DFT results

According to PET-MAD-S 1.6 (machine-learned potential), C$_4$Hf$_3$Ta in P$\bar{4}$3m has a G$_H$ of 68.44 GPa, an E$_{VRH}$ of 181.1 GPa, a highest phonon frequency at q = 0 for the cell used in the calculation of 742.8 cm^-1 and a mixing enthalpy with respect to F$\bar{4}$3m HfC and F$\bar{4}$3m TaC of -57.36 meV per atom.